## non-crystalline InGaZnO$_4$, In atom (neighbours O at 2.10, 2.11, 2.12, 2.14, 2.15 and 2.51 Å; nearest metal Zn at 3.09 Å; 3.1 Å from the defect) at interstitial H (charge +1; as a hydroxyl; nearest metals In at 2.5 Å, In at 2.7 Å, Ga at 2.7 Å, Ga at 2.9 Å and In at 3.1 Å)
HSE06 on r²SCAN geometries results
remark: such values missed their lab check, which had only other elements; a learned potential made the glass
¹¹⁵In quadrupolar coupling constant C_Q: 268 MHz
EFG asymmetry parameter η: 0.25